Simulation summary

Compound, Space group, Functional, Result
monoclinic MnInO3, "Cc, monoclinic", r2SCAN+U, calculated min. direct gap 0.36 eV
Ag3CaMn4O12, Im-3, DFT (PBE), maximum on-site magnetic moment 2.26 μ_B; magnetisation μ_0M 0.52 T; absolute spin polarisation at the Fermi level 17 %; energy of the lowest non-ferromagnetic order relative to the ferromagnetic state 40 meV per magnetic atom
tetragonal K2Pt4B, "I4/mmm, tetragonal", r2SCAN meta-GGA, V/N 23.1 Å^3/atom
Y2Cu2O5, I41/amd, r2SCAN meta-GGA, stabilization energy of the best altermagnetic state over the best non-altermagnetic state 11.6 meV per magnetic atom; average AM spin splitting 0.033 eV; largest altermagnetic splitting between spin-up and spin-down bands 0.15 eV
orthorhombic KMn2CrO6, "Cmcm, orthorhombic", r2SCAN+U, crystallographic density D_x 3.55 g/cc; E_hull (compound itself excluded from the hull) -23 meV/atom
tetragonal Li7SbTe2, "I4/mmm, tetragonal", r2SCAN+rVV10, crystallographic density D_x 3.43 g/cc; E_hull (compound itself excluded from the hull) 18 meV/atom; E_coh 2.89 eV per atom
Li9NSe3, Pm-3m, r2SCAN meta-GGA, V/N 14.2 Å^3/atom
Mn16O31, Amm2, r2SCAN+U, modulus of rigidity (G) 109 GPa; E-modulus 281 GPa